Calculated properties

- gas-phase dissociative electron attachment e⁻ + AlCl(SMe) → AlCl⁻ + SMe: CCSD(T)//ωB97X-D3(BJ) (remark: not checked against measurements) 0 K thermochemical threshold energy 1.62 eV
- electron-impact dissociative attachment of MoOS gas forming MoO and S⁻: PBE0-D3(BJ)//ωB97X-D3(BJ) (remark: not checked against measurements) 0 K thermochemical threshold energy 2.61 eV
- the gas-phase dissociative ionization e⁻ + InH3(NHMe2) → InH2(NHMe2)⁺ + H + 2 e⁻: B2GP-PLYP-D3(BJ)//ωB97X-D3(BJ) (remark: not checked against measurements) 0 K thermochemical threshold energy 8.49 eV
- gas-phase EI fragmentation pathway COBr + e⁻ → CO + Br⁺ + 2e⁻: B2GP-PLYP-D3(BJ)//ωB97X-D3(BJ) (remark: not checked against measurements) 0 K thermochemical threshold energy 11.59 eV
- electron-induced heterolytic cleavage BiF3 → BiF2⁺ + F⁻ in the gas phase: r²SCAN-D4//ωB97X-D3(BJ) (remark: not checked against measurements) 0 K thermochemical threshold energy 9.90 eV
- electron-impact dissociative attachment of NiI2 gas forming NiI and I⁻: ωB97M-V//ωB97X-D3(BJ) (remark: not checked against measurements) 0 K thermochemical threshold energy -0.70 eV
- gas-phase dissociative electron attachment e⁻ + AlH(OMe)2 → Al(OMe)2 + H⁻: PBE0-D3(BJ)//ωB97X-D3(BJ) (remark: not checked against measurements) 0 K thermochemical threshold energy 2.87 eV
- gas-phase dissociative ionization e⁻ + MoO(NMe2)2 → Mo(NMe2)2⁺ + O + 2 e⁻: r²SCAN-D4//ωB97X-D3(BJ) (remark: not checked against measurements) 0 K thermochemical threshold energy 12.48 eV
- the gas-phase ion-pair formation e⁻ + Hf(NH2)2(NMe2) → Hf(NH2)2⁺ + NMe2⁻ + e⁻: B2GP-PLYP-D3(BJ)//ωB97X-D3(BJ) (remark: not checked against measurements) 0 K thermochemical threshold energy 9.66 eV
- gas-phase dissociative electron attachment e⁻ + InCl3(NCMe) → InCl2(NCMe) + Cl⁻, NCMe: acetonitrile: r²SCAN-D4//ωB97X-D3(BJ) (remark: not checked against measurements) 0 K thermochemical threshold energy 0.34 eV
- gas-phase ion-pair formation e⁻ + toluene → CH2Ph⁺ + H⁻ + e⁻: CCSD(T)//ωB97X-D3(BJ) (remark: not checked against measurements) 0 K thermochemical threshold energy 10.33 eV
- gas-phase DEA pathway from GeH(OH)2 to the fragment anion OH⁻ and its neutral counterpart GeH(OH): PBE0-D3(BJ)//ωB97X-D3(BJ) (remark: not checked against measurements) 0 K thermochemical threshold energy 1.18 eV